Simulation summary

## (130)-oriented Ce3GeTe2 surface [C2/m, monoclinic]
r²SCAN results
work function: 3.34 eV

## (110)-oriented ZrMoMn surface [Imma, orthorhombic]
r²SCAN results
work function: 3.72 eV

## Bi6SbO12 [R-3], (11-20) surface
PBEsol results
work function: 4.67 eV

## V2C (divanadium carbide) [P-3m1, trigonal], (01-13) facet
r²SCAN results
work function: 4.05 eV

## (211)-oriented Hf2ZrGe2 surface [P4/mbm, tetragonal]
r²SCAN results
work function: 3.81 eV

## (210)-oriented Lu2Au2Sn surface [P4/mbm, tetragonal]
r²SCAN results
work function: 3.75 eV

## (130)-oriented Zr2V3Si4 surface [Pnma, orthorhombic]
r²SCAN results
work function: 3.99 eV

## (114)-oriented TiCo2B4 surface [Immm, orthorhombic], no spin
r²SCAN results
work function: 4.71 eV

## Zr3Ti2Ga3 [P63/mcm], (11-22) surface
r²SCAN results
work function: 3.79 eV

## (111)-oriented BaGaN surface [Cmcm, orthorhombic]
r²SCAN results
work function: 2.74 eV

## Fe6CoGe [R-3m], (01-18) surface
r²SCAN results
work function: 4.74 eV

## (130)-oriented HfTiN surface [Cmmm, orthorhombic]
r²SCAN results
work function: 3.97 eV